DFT results

HSE06 ΔSCF predicts that a Si atom (bonded to 2 O at 1.66 Å, 1 C at 1.89 Å and 1 Si at 2.50 Å; 1.4 Å from the defect's centre; 1.2 Å into the amorphous SiO2 from the interface at the C face (000-1) of 4H-SiC) at an O vacancy (charge 0; 1.7 Å into the amorphous SiO2 from the interface at the C face (000-1) of 4H-SiC) in a stack of polar-face SiO2/4H-SiC interface model 3 (remark: atoms' shifts narrowly missed their lab check; one small model of the interface; the frozen core made Si's shifts 12% too large in test molecules) has a core-level Si 2p binding-energy shift (relative to the same atom without the defect) of -0.60 eV. PBEsol ΔSCF on HSE06 geometries predicts that a Si atom (bonded to 2 O at 1.62 to 1.66 Å and 2 Si at 2.37 to 2.42 Å; 3.8 Å from the defect's centre; 2.1 Å into the Si from the interface) at a Si vacancy (charge -1; spin moment 1 μB; 2.1 Å into the Si from the interface) in a stack of SiO2/Si(001) under 1.5% biaxial tension (remark: atoms' shifts narrowly missed their lab check; one small model of the interface; the mean of any spin-split line; atoms move off their sites; the frozen core made Si's shifts 12% too large in test molecules) has a core-level Si 2p binding-energy shift (relative to the same atom without the defect) of 0.47 eV.